{"formula": "NbKRb2O4", "sg": "I-42m", "case": "neutral K monovacancy (V_{K}), 40-atom cell, from the pure elements", "xc": "r²SCAN", "ΔEf [eV]": 4.1}
{"formula": "Nb2Ta", "case": "(001) slab, about 10 Å thick", "xc": "r²SCAN", "density of states N(E) averaged over approximately EF ± 0.2 eV [states/eV per atom]": 0.910}